1. added Mo atom in a-Ta3N5, q = +6 e, averaged over the simulation cells: HSE06 on r²SCAN geometries (remark: not checked against measurements; a learned potential made the glass; a lower path may be missing) energy barrier to migrate 10 Å from the most stable site 5.69 eV
2. lone cesium atom on a free-standing one-layer 1T-ZrS2 membrane with one missing S atom in the top face: r²SCAN+rVV10 (remark: this method missed its lab check) ETS − E_free atom for penetration through the sheet 2.45 eV, E_f of the penetration transition state (μ_Cs = bulk Cs) 3.23 eV, ΔETS for passing through the sheet (ref. adatom on pristine sheet) 5.66 eV